| crystal | symmetry | system | theory | result |
|---|---|---|---|---|
| Cd4Hg2SSe5 | P3m1 | under uniaxial strain of +1% in the [0001] direction | PBE | volume 29.7 Å³ per atom |
| Fe9Ir3B4 | Pm | - | PBE | magnetic moment 1.27 μB per atom |